First-principles data

* film of ZrGe(110) on SiGe(110): r2SCAN+rVV10 (remark: this method failed a lab check: work of separation) W_sep 2.08 J/m^2
* F-43m ZnTe(110) on R-3m RbPrSe2(10-14): r2SCAN+rVV10 W_sep 0.40 J/m^2, shortest interatomic distance across the interface 2.51 Å, interfacial dipole energy 1.25 eV
* film of YPO₄(100) on cubic HfO₂(111): r2SCAN+rVV10 W_sep 1.48 J/m^2, shortest interatomic distance across the interface 2.12 Å, interfacial dipole energy 0.32 eV
* film of Mo(111) on Cu(111): r2SCAN+rVV10 W_sep 3.49 J/m^2, shortest interatomic distance across the interface 2.38 Å, contact potential difference Φ(Mo) − Φ(Cu) -0.95 eV
* film of Cu₂ZnGeSe₄(101) on TlI(010): r2SCAN+rVV10 W_sep 0.40 J/m^2, shortest interatomic distance across the interface 2.59 Å, interfacial dipole energy 1.21 eV
* Pnma Sr3SiO(010) on Aea2 Si2CN4(100): r2SCAN+rVV10 W_sep 2.00 J/m^2, shortest interatomic distance across the interface 1.62 Å, interfacial dipole energy -2.18 eV
* film of RbTbSe₂(101̄4) on TiPtSn(110): r2SCAN+rVV10 W_sep 1.03 J/m^2, shortest interatomic distance across the interface 2.61 Å, interfacial dipole energy -1.30 eV
* film of TiAl(110) on SrTiO₃(100): r2SCAN+rVV10 (remark: this method failed a lab check: work of separation) W_sep 2.44 J/m^2
* film of AlAs(100) on BaTe(100): r2SCAN+rVV10 W_sep 0.62 J/m^2, shortest interatomic distance across the interface 2.69 Å, interfacial dipole energy 1.63 eV
* film of cubic CuI(110) on SrN₆(011): r2SCAN+rVV10 W_sep 0.43 J/m^2, shortest interatomic distance across the interface 1.98 Å, interfacial dipole energy 0.49 eV
* film of SrHg(100) on VN(100): r2SCAN+rVV10 W_sep 1.29 J/m^2, shortest interatomic distance across the interface 2.66 Å, contact potential difference Φ(SrHg) − Φ(VN) -0.79 eV
* Rh(111) in contact with KBr(110): r2SCAN+rVV10 (remark: this method failed a lab check: a work of adhesion's change between two substrates) W_sep 0.63 J/m^2, W_adh (upper limit 2 × metal surface energy) 0.63 J/m^2, angle of contact 140 degrees